Q: What does r²SCAN give for Ge₅S₃Te₂ (Immm)?
A: The formation energy is -0.04 eV per atom.

Task: estimate the HSE06 result for GaBAs₂ (Pmc2₁).
Answer: computed smallest direct gap 1.121 eV

Task: estimate the r²SCAN result for V₃PtN (Pm3̄m) (remark: without LO-TO splitting).
Answer: highest zone-center phonon 708 cm⁻¹

Q: What does LDA give for MnNiSn (F4̄3m)?
A: The magnetic moment is 1.02 μB per atom.

Task: estimate the EAM (force field) result for ZrAu₄ (I4/m).
Answer: elastic constant C44 35.49 GPa, Poisson's ratio (Hill average) 0.442, longitudinal speed of sound in a polycrystal 3.166 km/s, transverse speed of sound in a polycrystal 1.018 km/s and elastic Debye temperature 129.8 K

Task: estimate the SevenNet-l3i5 (machine-learned potential) result for Fe3Co4Ga2 (P-3m1).
Answer: formation energy -0.21 eV per atom

Q: What does OFR2 give for HfPd₆Al (Amm2) (remark: doubtful: it includes the strain energy of another functional's geometry)?
A: The formation energy is -0.75 eV per atom.

Task: estimate the LDA result for Sr2Fe2OSe2F2 (I4/mmm) (no spin).
Answer: density of states within about 0.2 eV of the Fermi level 1.083 states/eV per atom

Task: estimate the optPBE-vdW result for CaMnO2 (P4/mmm) (spins up-down-up-down).
Answer: magnetic moment 0.00 μB per atom

Task: estimate the PBEsol result for CoPt₆Fe₅ (Cmmm).
Answer: lattice constant a 3.787 Å, lattice constant b 11.39 Å, lattice constant c 7.418 Å, density 15.66 g/cm³, mean distance to the nearest neighbour 2.638 Å and shortest distance from Co to its first shell of neighbours 2.640 Å

Task: estimate the optB86b-vdW result for SiS2 (P6322).
Answer: electron effective mass 0.41 electron masses

Q: What does LDA give for Pd₆AuCu (P4/mmm) (remark: doubtful)?
A: The density of states within about 0.2 eV of the Fermi level is 1.056 states/eV per atom.